Within HSE06 band edges on the r²SCAN+rVV10 line-up, a Pca2_1 Hf₀.₅Zr₀.₅O₂(111) ferroelectric capacitor with Pt(111) electrodes under short-circuit boundary conditions (6 cation planes thick, ordered alloy, fcc Pt strained to fit the film, abrupt single-domain model, polarization counted from cubic fluorite, with 1 O removed for each outermost cation at its top interface, polarized away from the top interface) (remark: this method missed its lab check) is found to have an electron barrier (interface that the polarization points away from) of 2.04 eV, an electron barrier (interface that the polarization points toward) of 2.80 eV, a hole barrier (interface that the polarization points away from) of 3.74 eV and a hole barrier (interface that the polarization points toward) of 2.98 eV.
a Pca2_1 Hf₀.₅Zr₀.₅O₂(111) ferroelectric capacitor with Rh(111) electrodes under short-circuit boundary conditions (6 cation planes thick, ordered alloy, fcc Rh strained to fit the film, abrupt single-domain model, polarization counted from cubic fluorite, with 1/2 H added for each outermost cation at its top interface, polarized away from the top interface) was studied in RPBE on r²SCAN+rVV10 geometries (remark: the same calculation in HSE06 missed its lab check), where its electron barrier (interface that the polarization points away from) equals 1.95 eV, its electron barrier (interface that the polarization points toward) equals 1.97 eV, its hole barrier (interface that the polarization points away from) equals 2.18 eV and its hole barrier (interface that the polarization points toward) equals 2.15 eV.